[DD-r2SCAN] 4H-silicon carbide, complex of nitrogen in an interstitial position and hydrogen in an interstitial position, in its lowest form at each charge (remark: not checked against measurements): algebraically smallest eigenvalue of P_ij, the elastic dipole tensor, in the 0 charge state (positive if the crystal expands) = 9.5 eV, intermediate eigenvalue of the elastic dipole tensor in charge state 0 (positive for lattice expansion) = 10.6 eV, highest principal component of the elastic dipole tensor, P_max (charge state 0, positive for expansion of the host) = 35.6 eV
[DD-r2SCAN] 2H-aluminum nitride, yttrium dopant on an aluminum site, in its lowest form at each charge (remark: not checked against measurements): algebraically smallest eigenvalue of P_ij, the elastic dipole tensor, in the +1 charge state with E_F at the valence-band edge (positive if the crystal expands) = 14.8 eV, intermediate principal double-force moment of the defect (elastic dipole, positive = expansive), charge +1, Fermi level at the top of the valence band = 15.8 eV, maximum eigenvalue of the elastic dipole tensor P_ij for q = +1 and E_F = E_VBM (positive = expansive) = 19.9 eV
[HSE06] rutile germanium dioxide, complex of hydrogen in an interstitial position and a missing germanium atom, in its lowest form at each charge (remark: not checked against measurements): algebraically smallest eigenvalue of P_ij, the elastic dipole tensor, in the -3 charge state with E_F at the valence-band edge (positive if the crystal expands) = 4.5 eV, intermediate principal double-force moment of the defect (elastic dipole, positive = expansive), charge -3, Fermi level at the top of the valence band = 12.4 eV, maximum eigenvalue of the elastic dipole tensor P_ij for q = -3 and E_F = E_VBM (positive = expansive) = 14.7 eV
[HSE06] hexagonal gallium nitride, cadmium dopant on a gallium site, in its lowest form at each charge (remark: not checked against measurements): algebraically smallest eigenvalue of P_ij, the elastic dipole tensor, in the 0 charge state (positive if the crystal expands) = 7.7 eV, intermediate eigenvalue of the elastic dipole tensor in charge state 0 (positive for lattice expansion) = 12.2 eV, highest principal component of the elastic dipole tensor, P_max (charge state 0, positive for expansion of the host) = 12.4 eV
[r²SCAN] zinc-blende Si0.5Ge0.5, complex of oxygen in an interstitial position and hydrogen in an interstitial position, an ordered alloy, in its lowest form at each charge (remark: not checked against measurements): algebraically smallest eigenvalue of P_ij, the elastic dipole tensor, in the -1 charge state with E_F at the valence-band edge (positive if the crystal expands) = 1.1 eV, intermediate principal double-force moment of the defect (elastic dipole, positive = expansive), charge -1, Fermi level at the top of the valence band = 2.4 eV, maximum eigenvalue of the elastic dipole tensor P_ij for q = -1 and E_F = E_VBM (positive = expansive) = 14.7 eV
[r²SCAN] HfZrO4 (Pc), vacancy of Hf next to interstitial H, an ordered alloy, in its lowest form at each charge (remark: not checked against measurements): algebraically smallest eigenvalue of P_ij, the elastic dipole tensor, in the -1 charge state with E_F at the valence-band edge (positive if the crystal expands) = -2.1 eV, intermediate principal double-force moment of the defect (elastic dipole, positive = expansive), charge -1, Fermi level at the top of the valence band = 7.7 eV, maximum eigenvalue of the elastic dipole tensor P_ij for q = -1 and E_F = E_VBM (positive = expansive) = 14.2 eV
[DD-r2SCAN] InGaZnO4 (IGZO) (P2/m), complex of a zinc antisite on the gallium site and a silicon dopant on a gallium site, with its cations ordered, in its lowest form at each charge (remark: not checked against measurements): algebraically smallest eigenvalue of P_ij, the elastic dipole tensor, in the 0 charge state (positive if the crystal expands) = -2.9 eV, intermediate eigenvalue of the elastic dipole tensor in charge state 0 (positive for lattice expansion) = -2.1 eV, highest principal component of the elastic dipole tensor, P_max (charge state 0, positive for expansion of the host) = 3.2 eV
[HSE06] diamond cubic Si (Fd-3m), vacancy of Si, in its lowest form at each charge (remark: the spin is unsure): algebraically smallest eigenvalue of P_ij, the elastic dipole tensor, in the -1 charge state with E_F at the valence-band edge (positive if the crystal expands) = -25.8 eV, intermediate principal double-force moment of the defect (elastic dipole, positive = expansive), charge -1, Fermi level at the top of the valence band = -11.0 eV, maximum eigenvalue of the elastic dipole tensor P_ij for q = -1 and E_F = E_VBM (positive = expansive) = -4.0 eV